DFT results

amorphous HfO2 with 6.7 OH per nm², Hf(NO3)4 adsorbed on a full inhibitor layer of bis(dimethylamino)dimethylsilane (bound by SiMe2(NMe2)2 + H* → SiC4H12N* + C2H7N; 1.7 per nm²), 1.19 nm² cell / optB88-vdW//r²SCAN+rVV10 (remark: not checked against measurements; one patch of a glass that a learned potential made) / molecular adsorption energy (negative if bound) -0.80 eV
pristine (100) surface of TiN, SiH3(NSi2H6) adsorbed on a full inhibitor layer of aniline (bound by aniline → C6H6N* + ½ H2; 4.5 per nm²), 1.78 nm² supercell, gas pressure 10 Pa / transition-state theory on r²SCAN+rVV10 (remark: not checked against measurements; its electronic state is in doubt; with estimated vibrations) / log10 of the equilibrium fractional coverage by the intact molecule, ignoring reactions (250 °C) -9.6